Task: estimate the rev-vdW-DF2 result for the CH3CHCHCH2/Rh(111) adsorption system (remark: this method missed its lab check).
Answer: reaction energy of formation from gaseous CH4 and gaseous H2 2.14 eV

Task: estimate the r2SCAN+rVV10//rev-vdW-DF2 result for RhHF5 adsorbed on the Al/Rh-terminated RhAl(110) surface (remark: the same calculation in rev-vdW-DF2 missed its lab check; the surface itself rearranges; some starts fell apart, so it may be short-lived).
Answer: formation energy with Rh(s), HF(g) and H2(g) as reference states 0.15 eV

Q: What does optB88-vdW//rev-vdW-DF2 give for CH2CHCH2 on Si-precovered (16.1 nm⁻²), Si-terminated CoSi2(111) (1.12 nm² cell) (remark: the same calculation in rev-vdW-DF2 missed its lab check on clean surfaces)?
A: The reaction energy of formation from gaseous CH4 and gaseous H2 is 1.98 eV and the change in adsorption energy relative to the clean surface (positive = weaker binding) is -0.55 eV.

Task: estimate the optB88-vdW//rev-vdW-DF2 result for the IrO/Ir(211) adsorption system (remark: the same calculation in rev-vdW-DF2 missed its lab check).
Answer: formation energy with Ir(s), H2O(g) and H2(g) as reference states 0.15 eV

Task: estimate the RPBE//rev-vdW-DF2 result for the PH/Cu(111) adsorption system (remark: the same calculation in rev-vdW-DF2 missed its lab check).
Answer: reaction energy of formation from gaseous PH3 and gaseous H2 -0.09 eV

Q: What does rev-vdW-DF2 give for Al(C2H5)3Cl adsorbed on the Al/Sc-terminated Al3Sc(111) surface (remark: this method missed its lab check)?
A: The formation energy taking Al(s), CH4(g), HCl(g) and H2(g) as the reference states is 1.71 eV.

Q: What does rev-vdW-DF2 give for Al(iPr-amd) adsorbed on Al/Ni-terminated NiAl(110) (iPr-amd: N,N'-diisopropylacetamidinate) (remark: this method missed its lab check)?
A: The formation energy taking Al(s), CH4(g), NH3(g) and H2(g) as the reference states is 4.28 eV.

Task: estimate the RPBE//rev-vdW-DF2 result for the CHOH/Mo(111) adsorption system (remark: the same calculation in rev-vdW-DF2 missed its lab check).
Answer: formation energy w.r.t. CH4(g) + H2O(g) + H2(g) 1.76 eV

Task: estimate the optB88-vdW//rev-vdW-DF2 result for Ru(tmm)(CO)2 adsorbed on Ru(10-15) (tmm: trimethylenemethane) (remark: the same calculation in rev-vdW-DF2 missed its lab check).
Answer: formation energy taking Ru(s), CH4(g), H2O(g) and H2(g) as the reference states 3.84 eV

Q: What does optB88-vdW//rev-vdW-DF2 give for SiFI2 adspecies on the Si termination of TaSi2(10-12) (remark: the same calculation in rev-vdW-DF2 missed its lab check; some starts fell apart, so it may be short-lived)?
A: The formation energy with HF(g), SiH4(g), HI(g) and H2(g) as reference species is -3.89 eV.

Task: estimate the hybrid DFT (HSE06) result for N on O's site in amorphous InGaZnO4 of low density (5.24 g/cm³) (at an O site originally bonded to Ga at 1.80 Å, Ga at 1.87 Å, Zn at 1.95 Å, Fermi level at the conduction band minimum, against ½N2 and ½O2) (remark: a learned potential made the glass; not checked against measurements, and a related check on crystals missed; a single hole may be bound too weakly; one site in one model).
Answer: formation energy in charge state 0 4.62 eV

Task: estimate the hybrid DFT (HSE06) result for self-trapped holes (a peroxide at charge +2) in amorphous In-Ga oxide (In:Ga = 1:5) (on atoms within a few Å of an O site at the top of the valence band, originally bonded to Ga at 1.77 Å, Ga at 1.79 Å, Fermi level at the conduction band minimum, against the perfect film) (remark: a learned potential made the glass; not checked against measurements, and a related check on crystals missed; one site in one model).
Answer: formation energy in charge state +2 4.38 eV

Q: What does RPBE//rev-vdW-DF2 give for SiCH3 adsorbed on Co/Si-terminated CoSi(100) (remark: the same calculation in rev-vdW-DF2 missed its lab check)?
A: The formation energy w.r.t. CH4(g) + SiH4(g) + H2(g) is 0.21 eV.

Q: What does hybrid DFT (HSE06) give for chlorine interstitial (Cl_i) in amorphous In-Ga oxide with In:Ga = 2:1 (at a site where it rests at charge -1 as a chloride ion, with Cl bonded to In at 2.51 Å, In at 2.53 Å, Fermi level at the conduction band minimum, against ½Cl2) (remark: a learned potential made the glass; not checked against measurements; one site in one model)?
A: The formation energy in charge state -1 is 0.17 eV.

Task: estimate the optB88-vdW//rev-vdW-DF2 result for cyclo[C(CH3)(SiCl2)CHCHCHCH] adsorbed on Sc/Si-terminated ScSi(010) (axes c < a < b) (remark: the same calculation in rev-vdW-DF2 missed its lab check; some starts fell apart, so it may be short-lived).
Answer: formation energy with CH4(g), SiH4(g), HCl(g) and H2(g) as reference species 2.24 eV

Q: What does DFT (r2SCAN) give for a neutral N vacancy in ZrN (space group Fm-3m) (rich limits set by the pure elements or spontaneous vacancies, ignoring other compounds) (remark: not checked against measurements)?
A: The E_f (Zr-rich) is 0.00 eV and the E_f (N-rich) is 2.22 eV.

Q: What does HISS give for F interstitial in amorphous In-Ga-Zn-O (In:Ga:Zn = 1:1:2) (at a site where it rests at charge -1 as a fluoride ion, with F bonded to Zn at 2.05 Å, In at 2.12 Å, Fermi level at the conduction band minimum, against ½F2) (remark: a learned potential made the glass; not checked against measurements; one site in one model)?
A: The formation energy in charge state -1 is -3.71 eV.

Task: estimate the HISS result for interstitial O in amorphous In-Zn oxide (In:Zn = 5:1) (at a site where it rests at charge 0 as a peroxide ion, with O bonded to In at 2.24 Å, In at 2.26 Å, In at 2.48 Å, and O bonded to Zn at 1.99 Å, In at 2.16 Å, In at 2.47 Å, Fermi level at the conduction band minimum, against ½O2) (remark: a learned potential made the glass; not checked against measurements, and a related check on crystals missed; one site in one model).
Answer: formation energy in charge state 0 0.49 eV and formation energy in charge state -2 -1.37 eV

Q: What does hybrid DFT (HSE06) give for O interstitial in amorphous In-Ga-Zn-O (In:Ga:Zn = 2:3:1) (at a site where it rests at charge 0 as a peroxide ion, with O bonded to In at 2.12 Å, In at 2.19 Å, and O bonded to Ga at 2.00 Å, Ga at 2.03 Å, Fermi level at the conduction band minimum, against ½O2) (remark: a learned potential made the glass; not checked against measurements, and a related check on crystals missed; one site in one model)?
A: The formation energy in charge state 0 is 1.12 eV and the formation energy in charge state -2 is -1.28 eV.

Task: estimate the r2SCAN+rVV10//rev-vdW-DF2 result for the adsorbate cyclo[CH2CH2CHCHCH] on an IrAl(110) slab with Al and Ir both in the terminating layer (remark: the same calculation in rev-vdW-DF2 missed its lab check).
Answer: reaction energy of formation from gaseous CH4 and gaseous H2 4.39 eV

Task: estimate the hybrid DFT (HSE06) result for an interstitial O2 molecule in amorphous In-Ga-Zn oxide (In:Ga:Zn = 3:1:1) (at a site beside a void where it rests at charge 0 as a triplet O2 molecule, with O bonded to In at 2.59 Å, and O bonded to no metal, Fermi level at the conduction band minimum, against O2 gas) (remark: a learned potential made the glass; not checked against measurements, and a related check on crystals missed; without dispersion; one site in one model; includes a lasting rearrangement of the glass).
Answer: formation energy in charge state -1 0.71 eV and formation energy in charge state -2 0.55 eV

Task: estimate the rev-vdW-DF2 result for an atomic C adsorbate on the Si-terminated TiSi(210) slab (bulk lattice parameters b < c < a) (remark: this method missed its lab check; the surface itself rearranges).
Answer: reaction energy of formation from gaseous CH4 and gaseous H2 2.16 eV

Q: What does HSE06 (relaxed in HSE06) give for an interstitial H2O (molecular or as 2 OH) in a-In-Ga-Zn-O with In:Ga:Zn = 2:1:1 (at a site beside a void where it rests at charge 0 as two hydroxyls, with O bonded to In at 2.15 Å, In at 2.18 Å, In at 2.45 Å, and O bonded to Zn at 1.95 Å, In at 2.11 Å, Fermi level at the conduction band minimum, against water vapour) (remark: a learned potential made the glass; not checked against measurements, and a related check on crystals missed; without dispersion; one site in one model)?
A: The formation energy in charge state 0 is -0.64 eV.

Q: What does optB88-vdW//rev-vdW-DF2 give for Ti(N(CH3)2)3Cp adsorbed on Si-terminated C49-TiSi2(021) (axes a < c < b) (remark: the same calculation in rev-vdW-DF2 missed its lab check)?
A: The formation energy E_f with respect to Ti(N(CH3)2)3Cp(g) is -1.35 eV and the formation energy taking Ti(s), CH4(g), NH3(g) and H2(g) as the reference states is 7.70 eV.